First-principles data

Within r2SCAN+rVV10, rock salt ZnO with Li on 16.7% of the cation sites and In on 16.7% of the cation sites (stress-free, one quasi-random Zn32Li8In8O48 cell) (remark: not checked against measurements) is found to have an a-axis length of 4.303 Å. rutile TiO2 with 2 Al for Ti and 1 O vacancy in 8 formula units (lowest arrangement found, (101) film clamped to the lattice of IrO2, space group P1, the ideal rutile cell's axes) was studied in LDA (remark: not checked against measurements; the film keeps a shear from its dopants' order), where its unit-cell dimension a equals 4.561 Å, its b-axis lattice constant equals 4.440 Å and its lattice constant c equals 2.932 Å. Within PBEsol, layered hexagonal (held flat) Al0.75Sc0.25N with As on 2.08% of the anion sites (stress-free, one quasi-random Al36Sc12N47As cell) (remark: not checked against measurements) is found to have an a-axis length of 3.412 Å and a c of 4.302 Å. Within r2SCAN, (Zn, Ge) co-doped layered hexagonal AlN with 16.7% Zn and 16.7% Ge on the cation sites, layers held flat (stress-free, one quasi-random Al32Zn8Ge8N48 cell) (remark: not checked against measurements) is found to have an a-axis length of 3.306 Å and a c of 4.316 Å. Within LDA, (Na, Nb) co-substituted perovskite BaTiO3 (2 Na on Ba sites and 2 Nb on Ti sites per 8 formula units) (one quasi-random cell, stress-free, space group Cm, pseudocubic axes a ≤ b ≤ c) (remark: not checked against measurements) is found to have a unit-cell dimension a of 3.930 Å, a b-axis lattice constant of 3.930 Å, a lattice constant c of 3.979 Å, a V/Z of 61.46 Å3, an average cation–anion–cation bond angle between linked octahedra of 173.8 deg and a largest deviation of α, β or γ from 90° of 0.2 deg. Within r2SCAN, Cd-doped layered hexagonal ZnS (25% of cation sites, layers held flat) (stress-free, one quasi-random Zn36Cd12S48 cell) (remark: not checked against measurements) is found to have an a-axis length of 4.044 Å and a c of 5.937 Å. HfO2:Se in the polar Pca21 orthorhombic phase, 3.12% anion-site substitution (stress-free, Hf32O62Se2 cell) was studied in r2SCAN+rVV10 (remark: not checked against measurements), where its a-axis length equals 5.271 Å, its b lattice parameter equals 5.064 Å and its c equals 5.067 Å. NaCl-type Al0.67Sc0.33N with 4.17% Mg and 4.17% Hf substitution on the cation sublattice (stress-free, one quasi-random Al28Sc16Hf2Mg2N48 cell) was studied in LDA (remark: not checked against measurements), where its a-axis length equals 4.211 Å. perovskite-type BaZrO3 in which hafnium replaces 6 of the zirconium atoms in 8 formula units (one quasi-random cell, stress-free, space group Pmma, pseudocubic axes a ≤ b ≤ c) was studied in LDA (remark: not checked against measurements; its symmetry isn't settled), where its unit-cell dimension a equals 4.126 Å, its b-axis lattice constant equals 4.126 Å, its lattice constant c equals 4.141 Å, its V/Z equals 70.49 Å3 and its average cation–anion–cation bond angle between linked octahedra equals 173.9 deg. vacancy-compensated Tm-doped Pca2₁ HfO2, Tm on 6.25% of cation sites and vacancies on 1.56% of O sites (stress-free, one quasi-random Hf30Tm2O63 cell) was studied in LDA (remark: not checked against measurements), where its a-axis length equals 5.191 Å, its b lattice parameter equals 4.990 Å and its c equals 5.023 Å. Within HSE06, wurtzite ZnO with Li on 16.7% of the cation sites and Ga on 16.7% of the cation sites (stress-free, one quasi-random Zn32Li8Ga8O48 cell) (remark: not checked against measurements) is found to have an a-axis length of 3.228 Å and a c of 5.156 Å. wurtzite GaN with Ca on 4.17% of the cation sites and Ge on 4.17% of the cation sites (stress-free, one quasi-random Ga44Ca2Ge2N48 cell) was studied in LDA (remark: not checked against measurements), where its a-axis length equals 3.173 Å and its c equals 5.164 Å.